{"formula": "Ti4CN3", "sg": "Pmmm", "case": "neutral Ti vacancy (site 1 of 3), 32-atom cell, from the pure elements", "xc": "DFT (PBE)", "remark": "doubtful: it includes the strain energy of another functional's geometry", "E_f [eV]": 4.49}
{"formula": "Mg2TiGeO6", "sg": "R3", "case": "neutral Mg vacancy (site 2 of 2), 40-atom cell, from the pure elements", "xc": "DFT (PBE)", "E_f [eV]": 8.52}
{"formula": "NbW₂MoS₈", "sg": "P3m1", "case": "neutral S-site vacancy (site 8 of 8), 36-atom cell, chemical potentials of the pure elements", "xc": "DFT-LDA", "remark": "doubtful: it includes the strain energy of another functional's geometry", "E_f [eV]": 3.70}
{"formula": "MgSc₇", "sg": "P-6m2", "case": "neutral Sc-site vacancy (site 2 of 3), Sc-rich limit, 24-atom supercell", "xc": "DFT-LDA", "E_f [eV]": 1.63}